Calculated properties

At the r2SCAN meta-GGA level, an O atom (bonded to 2 In and 1 Ga; 2.67 Å from the defect) at an O vacancy (charge +2; the missing O was bonded to 2 In and 2 Ga; nearest metals Ga at 2.3 Å, In at 2.4 Å, Ga at 2.4 Å, In at 2.4 Å and Ga at 3.3 Å) in amorphous In-Ga-O with In:Ga = 1:2 (remark: such values missed their lab check; a learned potential made the glass) shows a quadrupole coupling C_Q of ¹⁷O of 4.29 MHz and a field-gradient asymmetry η of 0.44.
At the LAK on r2SCAN geometries level, an O atom (bonded to 2 Ga and 1 Zn; 3.44 Å from the defect) at interstitial H (charge -1; as H on metal; nearest metals Ga at 1.5 Å, Zn at 2.2 Å, Ga at 2.7 Å, Ga at 3.2 Å and Zn at 3.7 Å) in amorphous Ga-Zn-O with Ga:Zn = 2:1 (remark: such values missed their lab check; a learned potential made the glass; usually not the lowest form at this charge) shows a quadrupole coupling C_Q of ¹⁷O of 5.03 MHz.
According to HSE06 on r2SCAN geometries, an O atom (bonded to 3 Ga at 1.88 to 2.05 Å) in amorphous In-Ga-Zn oxide (In:Ga:Zn = 3:2:1) (defect-free, quenched sample 3) (remark: such values missed their lab check; a learned potential made the glass) has a quadrupole coupling C_Q of ¹⁷O of 4.95 MHz.
At the HSE06 on r2SCAN geometries level, an O atom (bonded to 3 Ga; 2.89 Å from the defect) at an O vacancy holding one H (charge +1; as H on metal; the missing O was bonded to 2 In and 2 Ga; nearest metals Ga at 1.9 Å, Ga at 2.2 Å, In at 2.4 Å, In at 2.4 Å and Zn at 3.5 Å) in amorphous In-Ga-Zn oxide (In:Ga:Zn = 2:3:1) (remark: such values missed their lab check; a learned potential made the glass) shows a quadrupole coupling C_Q of ¹⁷O of 6.56 MHz.